Computed values

We ran r2SCAN on an O atom (bonded to 4 In; 3.09 Å from the defect) at an O vacancy holding one H (charge -1; as H on metal; the missing O was bonded to 3 In and 1 Ga; nearest metals In at 2.0 Å, Ga at 2.1 Å, In at 2.2 Å, In at 2.4 Å and Ga at 3.2 Å) in amorphous indium-gallium oxide (1:1 In:Ga) (remark: not checked against measurements; a learned potential made the glass; it may ionize in a larger cell; metals trap two of the electrons, and in HSE06 such forms are almost never as stable as charge +1; without the cell's charged background, about 0.2 eV higher per unit of positive charge; with the core hole its sign may differ) and found that its initial-state oxygen 1s core-electron binding energy minus its mean value in the film without defects is 0.22 eV and its defect-induced initial-state shift in the O 1s binding energy of the same atom is 0.05 eV.

When the gas-phase reaction Hf(CH3)2Cp2 + Si(NH2)4 → Hf(CH3)(NH2)Cp2 + Si(CH3)(NH2)3 (second reactant: a molecular model of an amino group; surface modeled: silicon nitride) is calculated with r²SCAN-D4//ωB97X-D3(BJ) (remark: not checked against measurements; another of the model's groups binds in the highest saddle, which may lie too low), the Δ‡H at 298 K (singlet PES, referenced to separated reactants) is 94.4 kJ/mol.

When HfCl4 adsorbed on TiN(111) slab with F adatoms filling all the positions that would continue the N sublattice (in-plane cell area 0.93 nm²) is calculated with transition-state theory on r²SCAN+rVV10 (remark: not checked against measurements), the Arrhenius activation energy Ea,des for desorption of the intact molecule, T = 250 °C is 0.32 eV, the log10 of the pre-exponential for desorption of the adsorbed molecule without reaction, in s⁻¹, at 250 °C is 16.1, the base-10 logarithm of the rate constant for desorption of the intact molecule in s⁻¹ at 150 °C is 12.3 and the base-10 logarithm of the rate constant for desorption of the intact molecule in s⁻¹ at 250 °C is 13.0.

We ran rev-vdW-DF2 on the reaction CH3CH(CH3)CH2CH(CH3)CH3* → CH3CH(CH3)CH2C(CH3)CH3* + H* on Ru(10-11) and found that its breaking C-H bond distance at the TS is 1.54 Å, its transition-state imaginary-mode wavenumber with immobile slab atoms, sign dropped is 927 1/cm, its q_ads(TS), net Bader charge is -0.12 e and its ΔE_ZPE‡ for the forward reaction is -0.17 eV.

When the isolated neutral Nb–Bi diatomic system (lowest state found, V(r)/(Z_1Z_2e²/4πε_0r)) is calculated with scalar-relativistic r²SCAN (remark: not checked against measurements), the Coulomb screening function at an internuclear distance of 0.9 Å is 0.00865 and the Coulomb screening function at an internuclear distance of 1 Å is 0.00614.

We ran HSE06 on a Ti substitutional on Ge (Ti_Ge) in cristobalite-like GeSe2 in I-42d (remark: this method missed its lab check on levels) and found that its 300 K emission peak width (FWHM) for capture of a VBM hole by the -1 charge state is 0.26 eV.

We ran DD-PBE0 on HSE06 geometries on a Ga self-interstitial (Ga_i) in GaInO4Zn in P2/m (Ga and Zn ordered in rows, charge +2, spin 1/2, about Cs symmetry, nucleus: Zn with 5 O at 1.93 to 2.14 Å, 4.81 Å from the atom with the most spin, mean of 2 alike) (remark: this charge is never the stable one) and found that its atomic spin population (Voronoi partitioning) is 0.005 electrons.

We ran RPBE on r²SCAN geometries on a Ge substitutional on Al (Ge_Al) in Al3Sc in Pm-3m (element-rich limits at μi = μi(pure element) or where a vacancy formation energy reaches zero, other compounds neglected) (remark: not checked against measurements) and found that its dissolution energy of Ge from bulk Ge (Al-rich) is 0.29 eV and its dissolution energy of Ge from bulk Ge (Sc-rich) is -0.29 eV.